compound, symmetry, theory, result
In3AsSb2, Imm2, PBE, formation energy -0.16 eV/atom
Na5Mn4FeO10, R-3m, r2SCAN, "calculated gap between filled and empty bands at the mesh's k-points, which can be wider than the band gap (0 if under 0.1 eV) 0.00 eV"
ordered CdSe0.5Te0.5, P3m1, PBE+D3(BJ), volume 32.0 Å³/atom
Zr2As3PS12, Pm, PBE0@PBE, calculated smallest direct gap 2.682 eV